PBEsol+DMFT gives cubic perovskite SrNbO3 (Pm-3m) a largest local d moment surviving at long times in the paramagnet of 0.144 μB, a largest instantaneous d-shell magnetic moment of 1.492 μB and a QP mass enhancement of 1.216.
DFT-r2SCAN predicts that La2OsRhSi4 (Amm2, orthorhombic) (+2% [100] uniaxial strain, lateral dimensions fixed) has a near-Fermi-level density of states (DOS, window half-width ≈ 0.2 eV) of 0.416 states/eV per atom, an energy difference ΔE with respect to the unstrained lattice of 5.412 meV atom⁻¹ and an axial stress under uniaxial loading (tensile positive) of 4.289 GPa.
SCAN predicts that HfTi4S10 (P-3m1, trigonal) has a calculated band gap Eg of 0.30 eV.
DFT-r2SCAN predicts that Pd2PtGa2 (C2) has an average distance from the Ga site to its 7 nearest neighbors of 2.546 angstrom.
PBEsol+DMFT gives Cr2MoVN4 (P-6m2, hexagonal) (under biaxial strain of -2.25% in the (0001) plane, other dimensions fixed) a largest local d moment surviving at long times in the paramagnet of 0.404 μB, a largest instantaneous d-shell magnetic moment of 1.895 μB and a QP mass enhancement of 1.450.
DFT-r2SCAN gives MnCo2Al3 (P4/mmm, tetragonal) (remark: doubtful) a formation energy of -0.46 eV/atom.
DFT (LDA) predicts that RhNiAl2 (Pmma, orthorhombic) has a near-Fermi-level density of states (DOS, window half-width ≈ 0.2 eV) of 0.440 states/eV per atom.
SevenNet-l3i5 (machine-learned potential) predicts that Co7Ni3 (C2/m, monoclinic) has a lowest ω_opt(Γ) (< 0 if imaginary) of 108.9 cm^-1.
DFT-HSE06 predicts that TaTi2O6 (P-31m, trigonal) (ordering with P-31m symmetry, 33% of pairs unlike) has a total magnetic moment per atom of 0.11 μB/atom.
DFT-PBEsol gives Fe3Ni5 (R-3m, rhombohedral) an incompressibility of 211 GPa.
revTPSS gives zinc-blende HfN (remark: doubtful) an average band velocity magnitude at EF of 7.579 10⁵ m/s.
LAK predicts that Sn2Pb3Si3 (Amm2, orthorhombic) (remark: doubtful: the k-mesh, or the interpolation on it, may be too coarse) has a near-Fermi-level density of states (DOS, window half-width ≈ 0.2 eV) of 0.108 states/eV per atom.